Calculated properties

At the r²SCAN+rVV10 with HSE06 band edges level, N on Se's site in AgMg2InSe4 (I-42m) (in the growth that favours it most) (remark: further charges may be stable) shows a defect formation energy ΔHD,q (q = +1, EF = EV) of 3.93 eV, a defect formation energy ΔHD,q (q = 0, EF = EV) of 3.56 eV and a defect formation energy ΔHD,q (q = -1, EF = EV) of 4.21 eV.
At the HSE06 level, La on Zr's site next to Nb on Zr's site in monoclinic ZrO2 (P21/c) shows a net spin magnetic moment ms at defect charge +1 of 1 μ_B, a net spin magnetic moment ms at defect charge 0 of 0 μ_B, a net spin magnetic moment ms at defect charge -1 of 1 μ_B and a net spin magnetic moment ms at defect charge -2 of 2 μ_B.
According to r2SCAN, LaZn₂Al(001) surface (Cmcm, no. 63) (terminated by a half layer of Zn, with Zn beneath and, on the other side, terminated by a half layer of Zn, with LaAl beneath) has an average surface energy of the two slab faces of 1.15 J/m2 and a mean tensile surface stress averaged over in-plane directions of 0.7 N/m.
At the r2SCAN level, the (0001) surface of NdGa2 (P6/mmm) (ending in 2 Ga over Nd) shows a work function φ of 4.32 eV.